Relaxed structures from a DFT study of Cu on Zn's site at the S core of the 30° Shockley partial in ZnS (F-43m)

They can include metastable forms and reference structures, such as a clean host or a free molecule. Learned potentials proposed many of the starting structures, and made any amorphous part.

The defect in the dipole's cell (CuS288Zn287, charge +3, net moment 2 μB), relaxed in r2SCAN:
576
Lattice="20.4859 -18.6917 0.9476 19.2474 18.6917 -1.1336 0 0 15.2456" pbc="T T T"
Zn 12.661 9.676 -0.457
Zn 25.891 9.753 -0.534
S 12.688 12.029 -0.459
S 25.887 12.074 -0.497
S 14.9 5.796 -0.394
S 21.546 5.832 -0.363
Zn 17.107 6.583 -0.36
Zn 23.726 6.634 -0.426
S 17.094 8.919 -0.398
S 23.705 8.957 -0.448
Zn 19.296 9.709 -0.396
S 19.314 12.045 -0.382
Zn 14.907 12.797 -0.39
Zn 21.512 12.843 -0.413
S 21.565 15.179 -0.354
Zn 21.613 3.506 -0.276
Zn 17.179 15.935 -0.307
S 24.023 -0.401 -0.066
Zn 19.613 0.387 -0.085
Zn 26.155 0.442 -0.102
S 22.01 -3.502 0.107
Zn 17.574 -2.735 0.111
Zn 24.206 -2.738 0.122
Zn 13.015 0.375 0.061
S 15.387 -3.52 0.192
S 28.753 -3.445 0.221
Zn 15.451 -5.851 0.263
Zn 28.739 -5.827 0.31
S 13.258 -6.636 0.366
Zn 8.837 -5.869 0.546
Zn 11.018 -2.809 0.473
Zn 30.994 -2.776 0.539
S 8.831 -3.547 0.616
S 35.445 -3.548 0.624
Zn 4.512 -2.699 0.718
S 11.021 -0.532 0.797
S 4.641 -0.357 0.802
S 31.183 -0.399 0.805
S 37.787 -0.416 0.753
Zn 35.614 0.38 0.799
Zn 8.956 0.471 0.773
Zn 2.447 0.417 0.883
S 35.753 2.709 0.979
Zn 4.846 3.536 1.027
S 9.321 2.772 1.101
Zn 31.47 3.606 1.11
S 31.443 5.904 1.179
Zn 7.098 6.632 1.24
Zn 29.259 0.631 1.315
S 29.254 2.877 1.345
S 11.562 5.767 1.42
Zn 27.013 6.682 1.351
S 27.003 8.992 1.362
Zn 24.796 12.864 1.416
Zn 11.579 3.411 1.451
S 24.844 5.857 1.477
Zn 13.772 6.562 1.5
Zn 20.431 6.61 1.54
S 13.775 8.907 1.456
S 20.407 8.94 1.508
Zn 15.985 9.688 1.505
Zn 22.599 9.735 1.464
S 16.01 12.03 1.515
S 22.607 12.065 1.485
Zn 18.217 12.818 1.528
S 16.12 2.707 1.612
S 22.726 2.717 1.64
Zn 18.314 3.497 1.638
Zn 24.881 3.541 1.556
S 18.236 5.824 1.552
S 18.274 15.158 1.589
Zn 20.481 15.964 1.563
S 20.716 -0.4 1.843
S 27.328 -0.382 1.83
Zn 16.382 0.391 1.848
Zn 22.889 0.394 1.82
S 14.235 -0.425 1.926
S 23.108 -15.943 1.998
S 18.681 -3.506 2.026
S 25.361 -3.486 2.044
Zn 20.875 -2.731 1.998
Zn 18.711 -15.178 2.053
S 18.765 -12.848 2.127
S 25.37 -12.821 2.101
Zn 20.968 -12.056 2.096
S 20.99 -9.72 2.123
Zn 23.193 -8.942 2.127
S 23.19 -6.601 2.097
Zn 18.751 -5.84 2.104
Zn 25.394 -5.838 2.131
Zn 14.299 -2.751 2.111
Zn 27.571 -2.749 2.09
Zn 14.406 -12.031 2.213
S 27.618 -9.717 2.19
Zn 16.585 -8.943 2.175
S 16.551 -6.613 2.17
S 29.852 -6.611 2.233
S 14.381 -9.712 2.261
Zn 29.836 -8.974 2.284
Zn 12.165 -5.935 2.302
S 12.16 -3.634 2.308
Zn 9.959 -8.952 2.387
S 9.948 -6.636 2.433
Zn 32.076 -5.881 2.389
S 32.115 -3.521 2.447
Zn 34.355 -2.772 2.531
Zn 7.769 -2.694 2.528
S 5.581 -3.495 2.614
S 7.829 -0.353 2.642
S 34.49 -0.424 2.692
Zn 5.674 0.447 2.745
Zn 32.358 0.428 2.733
Zn 38.906 0.39 2.66
S 1.363 -0.388 2.793
Zn 34.699 3.521 2.893
S 32.484 2.739 2.998
S 5.936 2.767 2.953
Zn 8.173 3.521 3.01
Zn 30.345 6.677 3.1
S 8.214 5.851 3.15
S 28.137 5.93 3.246
Zn 28.116 3.64 3.263
Zn 10.445 6.571 3.304
S 10.457 8.925 3.257
Zn 25.89 9.756 3.277
S 25.887 12.078 3.311
S 12.773 2.673 3.399
S 14.908 5.808 3.417
S 21.544 5.832 3.45
Zn 23.725 6.634 3.386
S 17.097 8.923 3.414
S 23.705 8.958 3.365
Zn 12.671 9.688 3.355
Zn 19.298 9.711 3.415
S 12.694 12.039 3.352
S 19.314 12.046 3.431
Zn 14.912 12.802 3.421
Zn 21.511 12.842 3.399
S 26.004 2.748 3.466
Zn 14.976 3.478 3.491
Zn 21.61 3.506 3.538
Zn 17.114 6.589 3.452
S 21.563 15.177 3.461
Zn 17.182 15.938 3.499
S 19.43 2.711 3.561
S 24.023 -0.401 3.738
Zn 19.615 0.388 3.745
Zn 26.154 0.442 3.706
S 11.016 -0.554 3.811
S 17.434 -0.403 3.787
Zn 13.098 0.383 3.782
S 19.799 -15.968 3.947
Zn 22.008 -15.168 3.912
S 22.01 -3.502 3.91
Zn 17.578 -2.732 3.931
Zn 24.206 -2.739 3.931
S 22.065 -12.833 3.996
Zn 17.682 -12.059 4.038
Zn 24.271 -12.051 4.01
S 24.304 -9.709 4.035
Zn 19.886 -8.948 4.029
S 19.867 -6.613 4.006
S 26.526 -6.585 4.049
Zn 22.066 -5.841 3.995
S 15.389 -3.515 4.03
S 28.754 -3.442 4.033
S 15.478 -12.847 4.103
S 17.685 -9.73 4.07
Zn 26.512 -8.938 4.089
Zn 15.449 -5.847 4.083
Zn 28.74 -5.825 4.121
Zn 13.283 -8.953 4.186
S 13.257 -6.63 4.224
Zn 11.029 -2.817 4.181
S 11.075 -9.704 4.281
Zn 8.836 -5.863 4.344
S 8.836 -3.538 4.406
S 35.448 -3.544 4.433
Zn 30.994 -2.774 4.351
Zn 4.51 -2.711 4.537
Zn 9.039 0.42 4.522
S 31.183 -0.398 4.617
S 37.789 -0.413 4.553
Zn 35.616 0.383 4.605
S 4.639 -0.373 4.66
Zn 2.449 0.412 4.717
S 35.754 2.713 4.788
S 9.308 2.711 4.936
Zn 4.829 3.532 4.868
Zn 31.468 3.6 4.921
S 31.443 5.898 4.99
Zn 7.103 6.63 5.049
Zn 29.256 0.628 5.126
S 29.252 2.874 5.156
Zn 11.559 3.403 5.229
S 11.559 5.758 5.229
Zn 27.016 6.687 5.162
S 27.008 8.998 5.172
Zn 24.798 12.861 5.228
S 24.847 5.86 5.288
Zn 13.769 6.556 5.309
S 13.773 8.902 5.268
S 20.404 8.936 5.32
Zn 15.983 9.685 5.316
Zn 22.596 9.733 5.275
S 16.006 12.027 5.327
S 22.608 12.065 5.298
Zn 18.213 12.815 5.339
S 16.097 2.694 5.429
Zn 24.885 3.544 5.367
S 18.229 5.814 5.366
Zn 20.424 6.605 5.353
S 18.264 15.154 5.4
Zn 20.467 15.957 5.372
S 22.732 2.718 5.45
Zn 18.3 3.484 5.453
S 20.742 -0.404 5.65
S 27.324 -0.383 5.641
Zn 22.908 0.396 5.631
Zn 16.299 0.375 5.669
S 23.101 -15.947 5.817
S 18.7 -3.515 5.832
Zn 20.89 -2.735 5.807
S 14.091 -0.415 5.779
Zn 18.714 -15.177 5.858
S 18.764 -12.846 5.936
S 25.375 -12.826 5.917
Zn 20.969 -12.055 5.904
S 20.988 -9.719 5.934
Zn 23.192 -8.942 5.937
S 23.188 -6.6 5.908
Zn 18.762 -5.848 5.912
Zn 25.393 -5.838 5.945
S 25.359 -3.485 5.856
Zn 14.283 -2.743 5.928
Zn 27.569 -2.75 5.901
Zn 14.41 -12.053 6.021
S 27.62 -9.717 6.003
Zn 16.594 -8.956 5.983
S 16.567 -6.629 5.973
S 29.852 -6.606 6.045
S 14.396 -9.739 6.065
Zn 29.836 -8.968 6.095
Zn 12.136 -5.84 6.124
Zn 9.966 -8.94 6.197
S 9.945 -6.617 6.242
Zn 32.078 -5.878 6.2
S 12.079 -3.485 6.154
S 32.117 -3.519 6.259
Zn 34.357 -2.77 6.342
Zn 7.798 -2.732 6.338
S 5.598 -3.496 6.431
S 8 -0.388 6.47
S 34.494 -0.422 6.501
Zn 32.361 0.427 6.544
Zn 38.885 0.392 6.469
S 1.333 -0.395 6.6
Zn 5.774 0.412 6.555
Zn 34.7 3.521 6.705
S 5.946 2.74 6.774
S 32.485 2.738 6.809
Zn 8.17 3.506 6.838
Zn 30.343 6.671 6.909
S 8.216 5.837 6.958
Zn 28.116 3.638 7.074
S 28.136 5.928 7.056
Zn 10.442 6.569 7.111
S 10.455 8.922 7.067
Zn 25.888 9.747 7.087
S 25.883 12.069 7.126
S 12.711 2.62 7.229
S 14.889 5.782 7.231
Zn 23.725 6.631 7.196
S 17.089 8.911 7.226
S 23.703 8.954 7.175
Zn 12.669 9.687 7.165
Zn 19.291 9.703 7.226
S 12.692 12.037 7.163
S 19.307 12.039 7.241
Zn 14.91 12.801 7.232
Zn 21.504 12.835 7.209
S 26.003 2.747 7.278
Zn 14.944 3.451 7.308
Zn 21.614 3.506 7.347
S 21.544 5.831 7.26
Zn 17.099 6.574 7.263
S 21.55 15.171 7.269
Zn 17.179 15.936 7.313
S 19.434 2.71 7.369
Zn 19.635 0.387 7.536
Zn 26.155 0.441 7.521
S 17.46 -0.413 7.555
S 24.024 -0.401 7.556
Zn 21.997 -15.166 7.725
S 22.011 -3.502 7.727
Zn 17.597 -2.742 7.73
Zn 24.207 -2.739 7.745
Zn 13.141 0.399 7.749
S 19.79 -15.966 7.758
S 22.064 -12.832 7.806
Zn 17.682 -12.06 7.85
Zn 24.271 -12.047 7.82
S 24.304 -9.707 7.846
Zn 19.886 -8.949 7.842
S 19.867 -6.613 7.823
Zn 22.067 -5.841 7.809
S 15.414 -3.542 7.805
S 28.753 -3.443 7.845
S 15.477 -12.848 7.92
S 17.684 -9.73 7.887
Zn 26.515 -8.942 7.903
S 26.527 -6.588 7.862
Zn 15.464 -5.873 7.881
Zn 28.739 -5.825 7.934
Zn 13.288 -8.982 7.972
S 13.271 -6.662 7.98
S 11.074 -9.709 8.088
Zn 11.022 -2.913 8.148
Zn 8.834 -5.888 8.165
S 8.821 -3.557 8.247
S 35.445 -3.545 8.245
Zn 30.994 -2.775 8.162
Zn 4.493 -2.715 8.342
S 4.614 -0.377 8.428
S 31.184 -0.398 8.428
S 37.786 -0.414 8.369
Zn 35.613 0.381 8.419
Zn 2.427 0.412 8.504
Zn 8.863 0.443 8.465
S 35.751 2.71 8.6
Zn 4.821 3.529 8.678
Zn 31.47 3.602 8.732
S 9.278 2.712 8.781
S 31.442 5.901 8.802
S 10.979 -0.573 8.867
Zn 29.258 0.629 8.938
Zn 7.106 6.61 8.866
S 29.254 2.875 8.967
S 11.547 5.758 9.04
Zn 27.012 6.678 8.974
S 27 8.988 8.984
Zn 24.783 12.839 9.042
Zn 11.545 3.41 9.076
S 24.843 5.856 9.1
Zn 13.761 6.554 9.123
S 13.77 8.899 9.078
S 20.401 8.934 9.132
Zn 15.98 9.682 9.128
Zn 22.593 9.725 9.087
S 16.005 12.025 9.138
S 22.594 12.054 9.109
S 16.114 2.701 9.234
Zn 24.882 3.54 9.179
S 18.229 5.82 9.177
Zn 20.426 6.605 9.164
Zn 18.211 12.814 9.151
S 18.264 15.153 9.212
Zn 20.468 15.959 9.187
S 22.728 2.716 9.262
Zn 18.313 3.495 9.26
Zn 22.897 0.394 9.445
S 20.725 -0.4 9.468
S 27.327 -0.383 9.454
Zn 16.444 0.397 9.468
S 23.092 -15.949 9.626
S 18.692 -3.51 9.65
Zn 20.884 -2.732 9.621
S 14.3 -0.462 9.55
Zn 18.709 -15.178 9.671
S 18.764 -12.847 9.748
S 25.374 -12.83 9.724
Zn 20.967 -12.055 9.715
S 20.989 -9.72 9.746
Zn 23.193 -8.943 9.749
S 23.189 -6.601 9.721
Zn 18.757 -5.845 9.727
S 25.361 -3.489 9.669
Zn 14.361 -2.799 9.729
Zn 27.571 -2.751 9.714
Zn 14.408 -12.042 9.836
S 27.622 -9.733 9.816
Zn 16.588 -8.953 9.798
S 16.558 -6.622 9.793
Zn 25.395 -5.842 9.759
S 14.384 -9.723 9.883
Zn 29.835 -8.975 9.908
S 29.851 -6.612 9.857
Zn 12.179 -6.014 9.922
S 12.222 -3.703 9.922
Zn 9.957 -8.966 10.01
Zn 32.075 -5.882 10.012
S 9.948 -6.646 10.055
S 32.114 -3.521 10.071
S 5.547 -3.523 10.242
Zn 7.726 -2.759 10.158
Zn 34.355 -2.772 10.154
S 7.734 -0.416 10.282
S 34.491 -0.424 10.314
Zn 38.893 0.389 10.282
S 1.346 -0.393 10.415
Zn 5.592 0.446 10.379
Zn 32.359 0.427 10.357
Zn 34.699 3.52 10.516
S 32.484 2.738 10.621
S 5.912 2.752 10.596
Zn 8.156 3.483 10.706
Zn 30.345 6.671 10.724
S 8.209 5.816 10.788
Zn 28.117 3.637 10.886
S 28.137 5.927 10.869
Zn 10.435 6.558 10.934
S 10.452 8.913 10.88
Zn 25.892 9.752 10.902
S 25.891 12.076 10.934
S 11.053 -0.586 10.986
S 12.76 2.662 11.02
S 14.897 5.802 11.041
Zn 23.726 6.633 11.009
S 17.09 8.918 11.038
S 23.706 8.957 10.987
Zn 12.665 9.681 10.977
Zn 19.292 9.706 11.039
S 12.69 12.032 10.975
Zn 14.908 12.798 11.044
Zn 21.503 12.836 11.024
S 26.004 2.747 11.09
Zn 14.973 3.477 11.117
S 21.544 5.832 11.072
Zn 17.106 6.584 11.077
S 19.307 12.041 11.054
S 21.547 15.171 11.086
Zn 17.178 15.935 11.125
S 19.432 2.711 11.181
Zn 21.613 3.507 11.16
Zn 26.155 0.441 11.331
S 17.449 -0.405 11.416
S 24.024 -0.401 11.365
Zn 13.181 0.4 11.376
Zn 19.629 0.389 11.372
Zn 21.989 -15.166 11.534
S 22.01 -3.502 11.537
S 19.784 -15.968 11.569
S 22.061 -12.833 11.616
Zn 24.269 -12.052 11.63
S 19.866 -6.614 11.633
Zn 22.065 -5.841 11.619
Zn 17.6 -2.735 11.558
Zn 24.206 -2.739 11.555
S 15.477 -12.848 11.729
Zn 17.682 -12.061 11.662
S 17.684 -9.731 11.697
S 24.303 -9.711 11.657
Zn 26.517 -8.956 11.717
Zn 19.885 -8.949 11.652
S 26.528 -6.599 11.675
Zn 15.46 -5.864 11.709
Zn 28.739 -5.83 11.746
S 15.414 -3.529 11.66
S 28.753 -3.447 11.657
Zn 11.051 -2.913 11.738
Zn 13.289 -8.975 11.813
S 11.076 -9.709 11.905
S 13.27 -6.654 11.851
Zn 8.841 -5.872 11.972
S 8.847 -3.535 12.023
Zn 30.993 -2.777 11.974
S 35.444 -3.548 12.057
Zn 8.909 0.426 12.077
Zn 4.49 -2.718 12.169
S 31.184 -0.4 12.241
S 37.786 -0.415 12.18
Zn 35.613 0.382 12.23
S 4.598 -0.381 12.296
Zn 2.415 0.411 12.345
S 35.75 2.711 12.413
Zn 4.793 3.527 12.504
Zn 31.469 3.6 12.545
S 9.314 2.634 12.604
S 31.443 5.898 12.614
Zn 7.098 6.585 12.7
Zn 29.257 0.627 12.751
S 29.253 2.873 12.78
Zn 27.017 6.688 12.785
S 27.009 8.999 12.796
Zn 11.562 3.381 12.888
S 11.542 5.74 12.855
S 24.848 5.86 12.911
Zn 13.754 6.547 12.938
S 13.766 8.895 12.891
S 20.405 8.936 12.942
Zn 15.976 9.681 12.941
Zn 22.597 9.732 12.898
S 22.608 12.064 12.919
Zn 24.799 12.858 12.853
S 16.102 2.697 13.046
Zn 24.885 3.544 12.99
S 18.23 5.814 12.987
Zn 20.425 6.605 12.975
S 16.003 12.024 12.95
Zn 18.21 12.813 12.964
S 18.262 15.152 13.025
Zn 20.464 15.956 13.002
S 22.732 2.719 13.073
Zn 18.305 3.485 13.074
S 20.74 -0.403 13.281
S 27.325 -0.383 13.265
Zn 16.289 0.379 13.287
Zn 22.907 0.397 13.257
S 23.072 -15.95 13.439
Zn 20.889 -2.734 13.435
S 14.073 -0.412 13.36
Zn 18.709 -15.177 13.484
S 25.362 -12.83 13.54
Zn 20.966 -12.055 13.527
S 23.187 -6.6 13.531
Zn 18.761 -5.846 13.54
S 18.7 -3.513 13.467
S 25.359 -3.487 13.479
Zn 27.569 -2.751 13.525
Zn 14.281 -2.745 13.539
S 18.762 -12.846 13.56
Zn 14.411 -12.053 13.649
S 27.622 -9.751 13.633
S 20.987 -9.719 13.557
Zn 16.594 -8.954 13.612
Zn 23.19 -8.942 13.558
S 16.566 -6.626 13.608
Zn 25.392 -5.84 13.565
S 14.396 -9.738 13.7
Zn 29.833 -8.982 13.721
S 29.85 -6.618 13.669
Zn 12.139 -5.839 13.737
S 12.081 -3.487 13.725
Zn 9.966 -8.939 13.821
Zn 32.074 -5.885 13.824
S 9.948 -6.615 13.867
S 32.115 -3.524 13.882
S 5.597 -3.501 14.048
Zn 34.355 -2.773 13.966
Zn 7.794 -2.729 13.971
S 7.972 -0.393 14.05
S 34.493 -0.425 14.126
Zn 38.881 0.391 14.098
S 1.327 -0.397 14.238
Zn 5.767 0.446 14.157
Zn 32.361 0.427 14.168
Zn 34.7 3.521 14.331
S 32.485 2.738 14.434
S 5.972 2.773 14.363
Cu 8.182 3.489 14.472
Zn 30.345 6.676 14.533
S 8.197 5.777 14.62
Zn 28.116 3.64 14.697
S 28.137 5.93 14.68
Zn 10.421 6.537 14.748
S 10.447 8.9 14.691
S 12.751 2.655 14.839
S 26.004 2.748 14.902
Zn 14.962 3.463 14.933
S 19.433 2.711 14.991
S 17.433 -0.406 15.181
S 19.784 -15.967 15.384
Zn 21.99 -15.165 15.355
S 22.059 -12.831 15.429
Zn 24.265 -12.044 15.445
S 19.866 -6.613 15.449
Zn 22.066 -5.841 15.433
S 15.478 -12.847 15.547
Zn 17.682 -12.059 15.476
S 17.685 -9.729 15.514
S 24.301 -9.705 15.467
Zn 19.886 -8.948 15.467
Zn 26.512 -8.943 15.52
S 26.527 -6.59 15.481
Zn 13.284 -8.958 15.601
S 11.075 -9.704 15.713
